With r2SCAN+rVV10, we obtain for one N2 molecule in Ta₂O₅ (amorphous) (at one cell's bottleneck, centred 2.17 Å from the nearest atom of the undisturbed glass, closest contact N to O 2.43 Å, at the transition state) (remark: a learned potential made the glass; what the saddle joins is unconfirmed; the top is approximate, as no saddle converged) a guest harm. vib. freq. (highest, glass fixed) of 2480 cm-1, a 2nd highest harmonic eigenfrequency of the guest with the glass immobilised of 340 cm-1, a 3rd highest harmonic vibrational wavenumber of the guest in the rigid glass of 310 cm-1, a 4th highest harmonic frequency of the guest (host atoms fixed) of 220 cm-1 and a 5th highest harmonic frequency of the guest (host atoms fixed) of 200 cm-1.